formula & symmetry & system & method & remark & result \\
\hline
amorphous Ga-Zn oxide (Ga:Zn = 1:1) & - & O atom (neighbours Ga at 1.90 Å (which has 4 O), Zn at 1.99 Å (4 O), Zn at 2.15 Å (5 O), Zn at 2.21 Å (4 O); 2.55 Å from the defect) at an O vacancy (charge 0; the missing O was bonded to 2 Ga and 1 Zn; nearest metals Zn at 1.5 Å, Ga at 1.6 Å, Ga at 2.5 Å, Zn at 3.0 Å and Ga at 3.3 Å) & LAK ΔSCF on r²SCAN geometries & not checked against measurements; a learned potential made the glass & core-level O 1s binding-energy shift (relative to its element's mean in the defect-free film) 0.08 eV \\
bare wurtzite ZnO(10-10) & - & O atom (in C5HF6O2; bonded to C, and to Zn of the surface; one of 2 alike) of reacted hexafluoroacetylacetone (enol) (split into C5HF6O2 (on Zn) and H (on O)), coverage 0.75 per nm² & HSE06 ΔSCF on r²SCAN+rVV10 geometries & not checked against measurements; other products may be lower & core-level O 1s binding-energy shift (relative to O bonded to C in gaseous Hhfac) -1.62 eV \\
amorphous oxide with a metal composition of In:Ga:Zn = 5:1:6 & - & O atom (of a hydroxyl; neighbours In at 2.18 Å (which has 5 O), In at 2.26 Å (6 O), In at 2.26 Å (6 O); H at 1.032 Å; 1.03 Å from the defect) at interstitial H (charge +1; as a hydroxyl; nearest metals In at 2.4 Å, Zn at 2.5 Å, In at 2.6 Å, In at 2.7 Å and In at 3.0 Å) & LAK ΔSCF on r²SCAN geometries & a learned potential made the glass; without the cell's charged background, about 0.2 eV higher per unit of positive charge & core-level O 1s binding-energy shift (relative to its element's mean in the defect-free film) 0.91 eV \\
HfO₂/SiO₂ on strained Si₀.₇₅Ge₀.₂₅(001) lattice-matched in plane to Si & - & O atom (bonded to 1 B at 1.33 Å and 1 Si at 1.66 Å with an angle of 136°; bonded to the added B; 0.2 Å into the Si0.75Ge0.25 from the Si0.75Ge0.25/SiO2 interface at the channel's lower face) at a Si dangling bond (backed by two Ge and one O) with B in place of the Si (charge 0; 0.9 Å into the Si0.75Ge0.25 from the Si0.75Ge0.25/SiO2 interface at the channel's lower face) in a stack & HSE06 ΔSCF & atoms' shifts narrowly missed their lab check; one small model of the interface; the alloy is an ordered stand-in; includes this model's interface dipole & core-level O 1s binding-energy shift (relative to the mean line inside the amorphous SiO2 on the channel's upper face without the defect) -0.64 eV \\
SiO2 on GaN(1-100) & - & O atom (bonded to 1 Si at 1.60 Å and 1 Ga at 1.83 Å with an angle of 126°; 5.1 Å from the defect's centre; 0.9 Å into the amorphous SiO2 from the interface) at an N vacancy (charge -1; 3.4 Å into the GaN from the interface) in a stack & HSE06 ΔSCF & atoms' shifts narrowly missed their lab check; one small model of the interface & core-level O 1s binding-energy shift (relative to the mean line inside the amorphous SiO2 without the defect) -1.71 eV \\
SiO₂/Si₀.₇₅Ge₀.₂₅(110) strained to Si & - & O atom (bonded to 2 Si at 1.62 Å with an angle of 141°; 2.0 Å from the defect's centre; 1.8 Å into the amorphous SiO2 from the interface) at a Si dangling bond (backed by two O and one Si) with added F (charge 0; 1.7 Å into the amorphous SiO2 from the interface) in a stack & HSE06 ΔSCF & atoms' shifts narrowly missed their lab check; one small model of the interface & core-level O 1s binding-energy shift (relative to the mean line inside the amorphous SiO2 without the defect) -0.42 eV \\
underdense amorphous InGaZnO₄ of density 4.75 g/cm³ & - & hydroxyl's O at interstitial H (charge +1) & r²SCAN ΔSCF & a learned potential made the glass; without the cell's charged background, about 0.2 eV higher per unit of positive charge; some sites aren't minima in HSE06; some sites include a lasting rearrangement of the glass & core-level O 1s binding-energy shift (relative to its element's mean in the defect-free film, mean over the 4 sites where it's bonded to 1 In, 1 Ga and 1 Zn) 1.85 eV \\
amorphous In-Ga-Zn oxide (In:Ga:Zn = 10:1:1) & - & O atom (neighbours Zn at 2.06 Å (which has 5 O), In at 2.10 Å (5 O), In at 2.17 Å (6 O), In at 2.19 Å (6 O)), defect-free, quenched sample 5 & r²SCAN ΔSCF & not checked against measurements; a learned potential made the glass & core-level O 1s binding-energy shift (relative to its element's mean in the defect-free film) -0.07 eV \\
hydroxylated monoclinic ZrO₂(001) surface (7.5 bridging OH/nm²) & - & O atom (in C2H3O2; bonded to C; accepting 2 H bonds from O) of reacted acetic acid (split into C2H3O2 (on Zr) and H (on O)), surface concentration Γ = 0.93 nm⁻² & HSE06 ΔSCF on r²SCAN+rVV10 geometries & not checked against measurements; other products may be lower & core-level O 1s binding-energy shift (relative to O bonded to C in gaseous AcOH) -1.66 eV \\
amorphous oxide with a metal composition of In:Ga:Zn = 4:1:1 & - & O atom (of a hydroxyl; neighbours In at 2.25 Å (which has 6 O), In at 2.36 Å (6 O), In at 2.37 Å (4 O); H at 0.999 Å; 1.0 Å from the defect) at interstitial H (charge -1; as a hydroxyl; nearest metals In at 2.6 Å, In at 2.6 Å, In at 2.7 Å, Ga at 3.1 Å and In at 3.1 Å) & HSE06 ΔSCF on r²SCAN geometries & a learned potential made the glass; metals trap two of the electrons, and in HSE06 such forms are almost never as stable as charge +1; includes a lasting rearrangement of the glass; without the cell's charged background, about 0.2 eV higher per unit of positive charge & core-level O 1s binding-energy shift (relative to its element's mean in the defect-free film) 1.41 eV \\
bilayer of a-Al₂O₃ on top of a-InGaZn₄O₇ & - & O atom (bonded to 1 Ga at 1.84 Å, 2 Zn at 1.95 to 2.05 Å and 1 In at 2.21 Å; 3.0 Å from the defect's centre; 4.1 Å into the amorphous InGaZn4O7 from the interface) at C on O's site with added H (charge 0; spin moment 1 μB; 1.4 Å into the amorphous InGaZn4O7 from the interface) in a stack & HSE06 ΔSCF & atoms' shifts narrowly missed their lab check; one small model of the interface; the mean of any spin-split line; includes a wider rearrangement of the stack; atoms move off their sites & core-level O 1s binding-energy shift (relative to the mean line inside the amorphous InGaZn4O7 without the defect) 0.40 eV \\
alpha-quartz silica & P3₂21, no. 154 & B dopant on a Si site neighboring an interstitial Cu atom, charge 0, atom: O with 1 B at 1.52 Å, 1 Si at 1.62 Å and 1 Cu at 2.04 Å, 1.5 Å from the defect & HSE06 ΔSCF on r²SCAN geometries & such values missed their lab check & core-level O 1s binding-energy shift (relative to the perfect crystal) -0.62 eV \\
bilayer of a-HfO₂ on top of a-Al₂O₃ & - & O atom (bonded to 3 Hf at 2.03 to 2.12 Å; 2.8 Å from the defect's centre; 5.8 Å into the amorphous HfO2 from the other interface) at interstitial H (charge -1; 4.2 Å into the amorphous HfO2 from the interface) in a stack & HSE06 ΔSCF & atoms' shifts narrowly missed their lab check; one small model of the interface; includes a wider rearrangement of the stack & core-level O 1s binding-energy shift (relative to the same atom without the defect) -0.12 eV \\
monoclinic HfO2(010) between TiN(001) electrodes with 7.5 more O per nm² & - & O atom (bonded to 1 Ti at 1.98 Å and 2 Hf at 2.12 Å; 2.4 Å from the defect's centre; 1.9 Å into the monoclinic HfO2(010) from the electrode's outer plane) at an O vacancy (4.1 Å into the monoclinic HfO2(010) from the electrode's outer plane) in a stack & r²SCAN ΔSCF & atoms' shifts narrowly missed their lab check; one small model of the interface; includes a wider rearrangement of the stack; atoms move off their sites; the defect has rebonded away from its first site; a lower structure may be missing & core-level O 1s binding-energy shift (relative to the same atom without the defect) 0.64 eV \\
amorphous Al2O3 on amorphous SiO2 & - & O atom (bonded to 4 Al at 1.82 to 1.99 Å; 4.8 Å from the defect's centre; 1.6 Å into the amorphous Al2O3 from the interface) at an O vacancy with added 2 F (charge 0; 1.8 Å into the amorphous Al2O3 from the interface) in a stack & PBEsol ΔSCF on HSE06 geometries & atoms' shifts narrowly missed their lab check; one small model of the interface; includes a wider rearrangement of the stack & core-level O 1s binding-energy shift (relative to the same atom without the defect) 0.45 eV; initial-state part of the O 1s shift (relative to the same atom without the defect) 0.33 eV; final-state (screening) part of the O 1s shift (relative to the same atom without the defect) 0.12 eV \\
monoclinic HfO2 & P21/c & Lu on Hf's site next to Sn on Hf's site, charge -1, atom: O with 1 Sn at 2.00 Å, 1 Hf at 2.08 Å and 1 Lu at 2.16 Å, 2.0 Å from the defect & PBEsol ΔSCF on r²SCAN geometries & such values missed their lab check & core-level O 1s binding-energy shift (relative to the same site in the perfect crystal) -0.39 eV; core-level O 1s binding-energy shift (relative to the mean over O's sites in the perfect crystal) -0.63 eV \\